Calculated properties

According to ωB97M-V//ωB97X-D3(BJ), gaseous Zn(NiPr2) (name: (diisopropylamido)zinc) (remark: a ground state's spin is unsure; the ion is at best metastable) has a cation energy change on optimisation from the neutral molecule's geometry of -0.25 eV.
At the ωB97M-V//ωB97X-D3(BJ) level, gaseous GeH2(NHMe2) (name: (dimethylamine)dihydridogermanium) shows a cation energy change on optimisation from the neutral molecule's geometry of -0.66 eV.
At the ωB97M-V//ωB97X-D3(BJ) level, gaseous GaH2(NMe3) (name: dihydrido(trimethylamine)gallium) shows a cation energy change on optimisation from the neutral molecule's geometry of -1.06 eV.
At the ωB97M-V//ωB97X-D3(BJ) level, gaseous Cu(NH2)2 (name: diamidocopper) (remark: spin-contaminated) shows an energy of the rearranged cation relative to the cation at the neutral geometry of -0.68 eV.
At the ωB97M-V//ωB97X-D3(BJ) level, gaseous Ru(acac)2(CO) (name: bis(acetylacetonato)(carbonyl)ruthenium) shows a cation energy change on optimisation from the neutral molecule's geometry of -0.33 eV.
According to ωB97M-V//ωB97X-D3(BJ), gaseous AsBr (name: arsenic monobromide) has a cation energy change on optimisation from the neutral molecule's geometry of -0.13 eV and an anion relaxation energy (E$_{relaxed}$ − E$_{neutral}$ geometry) of -0.13 eV.
According to ωB97M-V//ωB97X-D3(BJ), gaseous MnH(CO)3 (name: tricarbonylhydridomanganese) (remark: a ground state's spin is unsure) has a cation energy change on optimisation from the neutral molecule's geometry of -0.56 eV.
According to ωB97M-V//ωB97X-D3(BJ), gaseous Hf(MeCp)2Me(OMe) (name: methoxo(methyl)bis(methylcyclopentadienyl)hafnium) has a cation energy change on optimisation from the neutral molecule's geometry of -0.44 eV.
According to ωB97M-V//ωB97X-D3(BJ), gaseous InH2(NEtMe) (name: (ethylmethylamido)dihydridoindium) has a cation energy change on optimisation from the neutral molecule's geometry of -0.47 eV.
At the ωB97M-V//ωB97X-D3(BJ) level, gaseous SiFCl (name: chlorofluorosilylene) shows a cation energy change on optimisation from the neutral molecule's geometry of -0.42 eV and an anion relaxation energy (E$_{relaxed}$ − E$_{neutral}$ geometry) of -0.22 eV.
At the ωB97M-V//ωB97X-D3(BJ) level, gaseous WF5(OSiMe3) (name: pentafluoro(trimethylsiloxo)tungsten) shows a cation energy change on optimisation from the neutral molecule's geometry of -1.22 eV and an anion relaxation energy (E$_{relaxed}$ − E$_{neutral}$ geometry) of -0.64 eV.
According to ωB97M-V//ωB97X-D3(BJ), gaseous Ir(thd)(CO)2 (name: dicarbonyl(2,2,6,6-tetramethyl-3,5-heptanedionato)iridium) has a cation energy change on optimisation from the neutral molecule's geometry of -0.26 eV and an anion relaxation energy (E$_{relaxed}$ − E$_{neutral}$ geometry) of -0.23 eV.
According to ωB97M-V//ωB97X-D3(BJ), gaseous Zr(MeCp)Me(OMe) (name: methoxo(methyl)(methylcyclopentadienyl)zirconium) has a cation energy change on optimisation from the neutral molecule's geometry of -0.18 eV and an anion relaxation energy (E$_{relaxed}$ − E$_{neutral}$ geometry) of -0.03 eV.
At the ωB97M-V//ωB97X-D3(BJ) level, gaseous HfCp(NMe2)3 (name: (cyclopentadienyl)tris(dimethylamido)hafnium) shows a cation energy change on optimisation from the neutral molecule's geometry of -0.45 eV.
At the ωB97M-V//ωB97X-D3(BJ) level, gaseous ScCp3 (name: tris(cyclopentadienyl)scandium) shows a cation energy change on optimisation from the neutral molecule's geometry of -0.15 eV and an anion relaxation energy (E$_{relaxed}$ − E$_{neutral}$ geometry) of -0.18 eV.
According to ωB97M-V//ωB97X-D3(BJ), gaseous Y(SH)3 (name: tris(sulfanyl)yttrium) has a cation energy change on optimisation from the neutral molecule's geometry of -1.05 eV and an anion relaxation energy (E$_{relaxed}$ − E$_{neutral}$ geometry) of -0.20 eV.
According to ωB97M-V//ωB97X-D3(BJ), gaseous SnCl3(StBu) (name: (tert-butanethiolato)trichlorotin) has a cation energy change on optimisation from the neutral molecule's geometry of -0.41 eV and an anion relaxation energy (E$_{relaxed}$ − E$_{neutral}$ geometry) of -1.22 eV.
At the ωB97M-V//ωB97X-D3(BJ) level, gaseous MgCl(OtBu) (name: (tert-butoxo)chloromagnesium) shows a cation energy change on optimisation from the neutral molecule's geometry of -0.49 eV and an anion relaxation energy (E$_{relaxed}$ − E$_{neutral}$ geometry) of -0.47 eV.
According to ωB97M-V//ωB97X-D3(BJ), gaseous ReO3F (name: fluorotrioxorhenium) has a cation energy change on optimisation from the neutral molecule's geometry of -0.35 eV and an anion relaxation energy (E$_{relaxed}$ − E$_{neutral}$ geometry) of -0.74 eV.
At the ωB97M-V//ωB97X-D3(BJ) level, gaseous NiBr (name: nickel monobromide) (remark: a ground state's spin is unsure) shows a cation energy change on optimisation from the neutral molecule's geometry of -0.03 eV and an anion relaxation energy (E$_{relaxed}$ − E$_{neutral}$ geometry) of -0.07 eV.
At the ωB97M-V//ωB97X-D3(BJ) level, gaseous GaO(OH) (name: hydroxooxogallium) shows a cation energy change on optimisation from the neutral molecule's geometry of -0.22 eV and an anion relaxation energy (E$_{relaxed}$ − E$_{neutral}$ geometry) of -0.75 eV.
At the ωB97M-V//ωB97X-D3(BJ) level, gaseous AsH2Cl (name: chloroarsine) shows a cation energy change on optimisation from the neutral molecule's geometry of -0.46 eV.
According to ωB97M-V//ωB97X-D3(BJ), gaseous C2H (name: ethynyl radical) has a cation energy change on optimisation from the neutral molecule's geometry of -0.11 eV and an anion relaxation energy (E$_{relaxed}$ − E$_{neutral}$ geometry) of -0.06 eV.
At the ωB97M-V//ωB97X-D3(BJ) level, gaseous LaCl2(NHMe) (name: dichloro(methylamido)lanthanum) shows a cation energy change on optimisation from the neutral molecule's geometry of -0.87 eV and an anion relaxation energy (E$_{relaxed}$ − E$_{neutral}$ geometry) of -0.08 eV.